DFT results

When a random substitutional alloy of AgAlS1.5Se0.5 (I-42d, tetragonal) is calculated with r2SCAN, the average nearest-neighbor distance d(Ag–S) is 2.57 Å, the average nearest-neighbor distance d(Ag–Se) is 2.67 Å, the average nearest-neighbor distance d(Al–S) is 2.26 Å and the average nearest-neighbor distance d(Al–Se) is 2.38 Å.